Calculations on ordered Hg0.5Cd0.5Te (space group I-42d, no. 122) with r²SCAN+rVV10 yield a K0 of 43 GPa.
Calculations on Ga2Co3MnV2 (space group Pn-3m, no. 224) with r²SCAN yield an atomic volume of 11.9 Å³ per atom.
With r²SCAN, we obtain for V3Sb4 (space group C2/m) a modulus of elasticity in shear of 55 GPa and an elastic modulus (E) of 133 GPa.
With r²SCAN, we obtain for Ru2BaO6 (space group P-31m, no. 162) a mass per unit volume of 5.38 g/cc, an energy above the convex hull of competing phases of -34 meV atom⁻¹ and an E_coh per atom of 5.19 eV per atom.